compound  space group  case  method  surface energy [J/m²]
strontium lanthanum oxide Sr₂La₂O₅  Cmce  (001) slab  DFT-r2SCAN  0.99
β-SiB₃  -  (101) slab  DFT-r2SCAN  2.21
Ba3Ga2O5F2  I4/mmm  (001) surface  DFT-r2SCAN  0.29
ilmenite-type SnCdO₃  -  (0001) slab  DFT-r2SCAN  0.70
SiTeS  C2/m  (401̄) slab  r2SCAN+rVV10  0.15
rubidium barium oxide Rb₂Ba₂O₃  C2/m  (311̄) slab  DFT-r2SCAN  0.27
K2NiH5  P4/mmm  (001) surface  DFT-r2SCAN  0.33
mercury zinc telluride HgZn₃Te₄  Pmn2₁  (120) slab  DFT-r2SCAN  0.21
lithium silver fluoride Li₂AgF₆  P4₂/mnm  (100) slab  DFT-r2SCAN  0.51
strontium rhodium boride Sr₂Rh₅B₄  Fmmm  (010) slab  DFT-r2SCAN  1.38
Ti₂CrRh intermetallic  P4/mmm  (211) slab  DFT-r2SCAN  2.49
dolomite-type BaTiB₂O₆  -  (101̄4) slab  DFT-r2SCAN  0.64